amorphous InGaZnO4 generated with a cooling rate of 270 K/ps, O atom (bonded to 1 In and 2 Ga; to 2 In and 2 Ga without the defect; 3.88 Å from the defect) at an O vacancy holding one H (charge -1; as H on metal; the missing O was bonded to 1 In, 1 Ga and 2 Zn; nearest metals Ga at 1.9 Å, Zn at 2.4 Å, Zn at 2.5 Å, In at 2.9 Å and Ga at 3.4 Å) by DFT-r2SCAN (remark: such values missed their lab check; a learned potential made the glass; it may ionize in a larger cell; metals trap two of the electrons, and in HSE06 such forms are almost never as stable as charge +1) → ¹⁷O QCC (C_Q) 4.59 MHz, asymmetry parameter η of the electric field gradient tensor 0.10
a-Si3N4 with 4.3 NH2/nm² and 4.3 NH/nm², surface N atom (bonded to 2 H and Si, and to In of the adsorbate; donating an H bond to N; 0.1 Å above the adsorbate-free surface's top heavy atom) beside reacted InMe3 (split into C2H6In (on N) and CH3 (on Si)), coverage 0.86 × 10¹⁴ cm⁻² by r2SCAN on r2SCAN+rVV10 geometries (remark: one small patch, and a learned potential made the glass; the surface is metastable, as it has a lower form; other products may be lower) → ground-state partial charge on N from Bader analysis -1.56 e, q_Bader(N) with the core hole (hole charge included) -1.42 e